Simulation summary

amorphous InGaZnO4 with 6.9 OH per nm², C atom (in C2H6AlO; bonded to 2 H, C and Al) of the adsorbed product of the step O-AlEt2* + H2O → O-AlEt(OH)* + C2H6 (earlier: AlEt3 monomer binds at O-H and loses Et as C2H6), coverage 0.86 per nm² by r2SCAN on r2SCAN+rVV10 geometries (remark: one small patch, and a learned potential made the glass; the surface is metastable, as it has a lower form; the product may have lower forms) => net Bader charge of the carbon atom in the ground state -0.62 e, Bader charge of C with the core hole (hole charge included) -1.29 e, ΔN_Bader of the adsorbate (core-hole state minus ground state, overestimates charge transfer) 0.11
GaN(101̄0) with one NH₂ adsorbed at each top-layer Ga site and one H at each top-layer N site, C atom (in CO; bonded to O, and to N and Ga of the surface) of reacted CO (turned into CH2NO (with NH2 from the slab, on Ga)), coverage 1.01 per nm² by r2SCAN on r2SCAN+rVV10 geometries (remark: other products may be lower) => net Bader charge of the carbon atom in the ground state 1.13 e
OH-terminated m-HfO₂(001) (7.6 bridging OH nm⁻²), C atom (in C9H17N2Zr; bonded to 3 H and N; one of 3 alike) of the adsorbed product of the step O-H* + ZrCp(NMe2)3 → O-Zr(C5H5)(NMe2)2* + HNMe2, coverage 0.95 per nm² by r2SCAN on r2SCAN+rVV10 geometries (remark: the product may have lower forms) => net Bader charge of the carbon atom in the ground state 0.38 e, Bader charge of C with the core hole (hole charge included) -0.79 e, ΔN_Bader of the adsorbate (core-hole state minus ground state, overestimates charge transfer) 0.16, full span of initial-state C 1s XPS shifts within the set of like atoms (highest − lowest) 0.14 eV
4H-SiC, interstitial F atom adjacent to a Si-on-C antisite, 4H polytype, charge +3, on the C site with 4 Si at 1.89 Å, atom: C with 5 Si at 1.89 to 2.06 Å, 4.4 Å from the defect by DFT-r2SCAN => net Bader charge on C in the ground state -2.80 e, Bader charge difference Δq of C (defective minus pristine crystal) -0.07 e
bare non-crystalline Al₂O₃, C atom (in CF; bonded to F, and to O and Al of the surface) of reacted CF2 (split into CF (on Al and O) and F (on Al)), coverage 0.90 per nm² by r2SCAN on r2SCAN+rVV10 geometries (remark: one small patch, and a learned potential made the glass; other products may be lower; less sure, as electrons probably drifted into a level that the hole pulls down) => Bader charge of C with the core hole (hole charge included) 0.59 e, ΔN_Bader of the adsorbate (core-hole state minus ground state, overestimates charge transfer) 1.06
Pt(111) surface with a 1/4 ML (2×2) oxygen overlayer in fcc hollow sites, C atom (in C9H9O3Ru; bonded to O and Ru) of the adsorbed product of the step Ru(dmbd)(CO)3 → C9H9O3Ru* + H* (Ru(dmbd)(CO)3 dissociates at a C-H bond of one of the diene's methyls; dmbd = 2,3-dimethylbutadiene), coverage 0.94 per nm² by r2SCAN on r2SCAN+rVV10 geometries (remark: the program warned about the relaxation's electronic state; the product may have lower forms) => net Bader charge of the carbon atom in the ground state 1.05 e, Bader charge of C with the core hole (hole charge included) 0.40 e, ΔN_Bader of the adsorbate (core-hole state minus ground state, overestimates charge transfer) 0.88
bare Si₀.₅Ge₀.₅(100) in the p(2×2) buckled-dimer reconstruction, C atom (bonded to 3 C and Ru) of intact adsorbed Ru(EtCp)2, coverage 0.82 per nm² by r2SCAN on r2SCAN+rVV10 geometries (remark: one random arrangement of the alloy; partly dissociated, with a bond stretched by over 18%; less sure, as electrons probably drifted into a level that the hole pulls down) => Bader charge of C with the core hole (hole charge included) -1.21 e, ΔN_Bader of the adsorbate (core-hole state minus ground state, overestimates charge transfer) 0.47
hydroxyl-covered hexagonal La₂O₃(0001) bearing 10.0 OH groups per square nanometer, C atom (in C6H17HfN2O; bonded to 3 H and N; one of 2 alike) of the adsorbed product of the step O-Hf(NEtMe)3* + H2O → O-Hf(NEtMe)2(OH)* + HNEtMe (earlier: Hf(NEtMe)4 binds at O-H and loses NEtMe as HNEtMe), coverage 0.83 per nm² by r2SCAN on r2SCAN+rVV10 geometries (remark: one of several forms of this termination; the surface is metastable, as it has a lower form; the product may have lower forms; a little less sure, as it converged slowly) => Bader charge of C with the core hole (hole charge included) -0.73 e, ΔN_Bader of the adsorbate (core-hole state minus ground state, overestimates charge transfer) 0.13
bare β-Si3N4(0001), C atom (bonded to 2 H, N and C; C-N 1.49 Å, C-C 1.52 Å) of intact adsorbed SiH2(NEt2)2, coverage 0.67 per nm² by r2SCAN on r2SCAN+rVV10 geometries (remark: the surface is metastable, as it has a lower form; partly dissociated, with a bond stretched by over 18%; at best metastable, as a reacted form is lower) => net Bader charge of the carbon atom in the ground state 0.26 e, Bader charge of C with the core hole (hole charge included) -0.76 e, ΔN_Bader of the adsorbate (core-hole state minus ground state, overestimates charge transfer) 0.17
Cl/Si(100)-(2×1) (1 ML, one Cl per dimer atom), C atom (in C4H11N; bonded to 3 H and C; one of 3 alike) of reacted tBuNH2 (bonded to the surface, from which Cl came loose), coverage 0.85 per nm² by r2SCAN on r2SCAN+rVV10 geometries (remark: other products may be lower) => net Bader charge of the carbon atom in the ground state 0.08 e, Bader charge of C with the core hole (hole charge included) -1.14 e, ΔN_Bader of the adsorbate (core-hole state minus ground state, overestimates charge transfer) 0.13, full span of initial-state C 1s XPS shifts within the set of like atoms (highest − lowest) 0.25 eV
clean monoclinic ZrO₂(1̄11) surface, C atom (bonded to 3 H and C) of intact adsorbed EtCOOH, coverage 0.75 per nm² by r2SCAN on r2SCAN+rVV10 geometries (remark: at best metastable, as a reacted form is lower; a bond of the surface opens) => net Bader charge of the carbon atom in the ground state 0.04 e, Bader charge of C with the core hole (hole charge included) -1.12 e, ΔN_Bader of the adsorbate (core-hole state minus ground state, overestimates charge transfer) 0.14
dehydrated amorphous SiO₂ surface exposing strained silicon atoms and bearing 1.4 free OH groups per square nanometer, C atom (bonded to 3 H and C; 0.4 Å below the adsorbate-free surface's top heavy atom; one of 2 alike) of intact adsorbed AlEt3, coverage 0.69 per nm² by r2SCAN on r2SCAN+rVV10 geometries (remark: one small patch, and a learned potential made the glass; the surface is metastable, as it has a lower form; at best metastable, as a reacted form is lower) => net Bader charge of the carbon atom in the ground state 0.05 e, Bader charge of C with the core hole (hole charge included) -1.07 e, ΔN_Bader of the adsorbate (core-hole state minus ground state, overestimates charge transfer) 0.05, full span of initial-state C 1s XPS shifts within the set of like atoms (highest − lowest) 0.20 eV
hydroxylated (001) face of anatase-phase TiO₂ bearing 4.7 terminal OH groups per square nanometer, C atom (bonded to 3 H and C) of intact adsorbed EtOH, coverage 0.78 per nm² by r2SCAN on r2SCAN+rVV10 geometries (remark: the real surface's full reconstruction is left out) => net Bader charge of the carbon atom in the ground state 0.07 e, Bader charge of C with the core hole (hole charge included) -1.10 e, ΔN_Bader of the adsorbate (core-hole state minus ground state, overestimates charge transfer) 0.09
pristine Ta(110), C atom (in C5O5W; bonded to O and W, and to 3 Ta of the surface; one of 3 alike) of reacted W(CO)6 (split into C5O5W (on Ta) and CO (on Ta)), coverage 0.81 per nm² by r2SCAN on r2SCAN+rVV10 geometries (remark: other products may be lower) => net Bader charge of the carbon atom in the ground state -0.48 e, Bader charge of C with the core hole (hole charge included) -0.85 e, ΔN_Bader of the adsorbate (core-hole state minus ground state, overestimates charge transfer) 0.98, full span of initial-state C 1s XPS shifts within the set of like atoms (highest − lowest) 0.11 eV
pristine Cu₂O (111) facet, C atom (in C2F3O2; bonded to 3 F and C) of reacted CF3COOH (split into C2F3O2 (on Cu) and H (on O)), coverage 0.81 per nm² by r2SCAN on r2SCAN+rVV10 geometries (remark: another termination may be more stable; the surface is metastable, as it has a lower form; includes a rearrangement of the slab; other products may be lower; less sure, as electrons probably drifted into a level that the hole pulls down) => Bader charge of C with the core hole (hole charge included) 0.94 e, ΔN_Bader of the adsorbate (core-hole state minus ground state, overestimates charge transfer) 0.20
bare Ge(100) slab with p(2×2) dimer buckling, C atom (bonded to O and 2 C, and to Ge of the surface) of intact adsorbed acetone, coverage 0.78 per nm² by r2SCAN on r2SCAN+rVV10 geometries => net Bader charge of the carbon atom in the ground state 0.35 e, Bader charge of C with the core hole (hole charge included) -0.61 e, ΔN_Bader of the adsorbate (core-hole state minus ground state, overestimates charge transfer) 0.64